First-principles data

(100) orthorhombic LiP$_{5}$ surface (Pna2$_{1}$), 15.8 Å thin film / DFT (PBE) (remark: doubtful: the cells may differ in a second way, such as a distortion that only some of them made, so their differences needn't come from the stated change) / CBM depth below vacuum 3.80 eV
monoclinic Al$_{6}$Ag (C2/m), Zn atom occupying an Ag lattice site (ZnAg), 1 out of 4 / DFT-LDA (remark: doubtful) / DOS near E$_{F}$ (about ±0.4 eV) 0.376 states/eV per atom
tetragonal Bi$_{2}$LaO$_{4}$Cl (P4/mmm), neutral antisite La on the Bi sublattice (LaBi), 32-atom supercell, referenced to the pure elements / SevenNet-l3i5 (machine-learned potential) / ΔE$_{f}$ -5.59 eV
rutile-type iridium dioxide, Al atom occupying an Ir lattice site (AlIr), 1 out of 8 / DFT (PBEsol) / DOS near E$_{F}$ (about ±0.4 eV) 0.444 states/eV per atom
Al$_{3}$GaTeSeS$_{2}$ (P1, No. 1) / DFT (PBEsol) / average distance between Ga and its 4 nearest neighbours 2.489 angstrom
tetragonal Al$_{5}$PAs$_{4}$ (I-4m2) / DFT-LDA (remark: doubtful) / average electron effective mass 0.32 m_e
rhombohedral In$_{3}$GaO$_{6}$ (R3), Zr atom occupying an In lattice site (ZrIn) (site 2 of 3), 1 out of 12 / r2SCAN meta-GGA / substitution energy -4.02 eV
(001) orthorhombic Au$_{2}$Pd surface (Cmcm), 4.1 Å thin film / DFT-LDA / WF 5.65 eV
(010) monoclinic cupric fluoride surface, 7.0 Å thin film / DFT (PBE) (remark: doubtful) / WF 7.33 eV
HfWO5 (Pm), N substituting for O (site 2 of 5), 5% N / DFT (PBEsol) / DOS near E$_{F}$ (about ±0.4 eV) 0.187 states/eV per atom
B$_{6}$C$_{3}$SeS$_{2}$, neutral antisite Se on the S sublattice (SeS) in a sheet, 36-atom supercell / DFT (PBEsol) / computed largest gap near E$_{F}$ 0.941 eV / computed electronic gap between occupied and empty levels 0.941 eV
rhombohedral Sb$_{2}$STe$_{2}$ (R3m), 2D form, 2-layer / HSE06@PBE / computed lowest direct band-gap energy E$_{dir}$ 0.656 eV
MoFe3 (P63/mmc), (0001) surface, 4.0 Å film / DFT (PBEsol) / DOS near E$_{F}$ (about ±0.2 eV) 1.506 states/eV per atom / electron spin polarization in an energy window around E$_{F}$ 25.14 % / maximum local spin moment 0.299 Bohr magnetons
monoclinic Cd$_{3}$MgSe$_{2}$TeS (Pm) / vdW-DF-cx (remark: doubtful: it includes the strain energy of another functional's geometry) / MgCd$_{3}$Se$_{2}$Te$_{2}$–MgCd$_{3}$Se$_{2}$S$_{2}$ mixing energy (Pm endmembers as reference) 9.850 meV/atom
(10-10) trigonal Mo$_{3}$TaN$_{4}$ surface (P-3m1), 4.9 Å thin film / WC / WF 4.25 eV
rock-salt zirconium mononitride, Sn atom occupying a Zr lattice site (SnZr), 1 out of 16 / PET-MAD-S 1.6 (machine-learned potential) / substitution energy 5.70 eV